Calculated properties

[PBEsol on HSE06 geometries] HfZrO4 [Pc], Al on Hf's site next to W on Hf's site, polar orthorhombic phase, Hf and Zr in alternate (001) planes, charge 0, spin 1/2, about C1 symmetry, nucleus: W with 7 O at 1.89 to 2.29 Å, part of the defect and with the most spin (remark: transition-metal guests' couplings missed their lab check; much of the isotropic part may be the PAW potential's error; the PAW potential made test molecules' isotropic parts too large; the orbital term is left out, and may be large; the isotropic part lacks core polarization): ¹⁸³W Fermi contact coupling a_iso = -112 MHz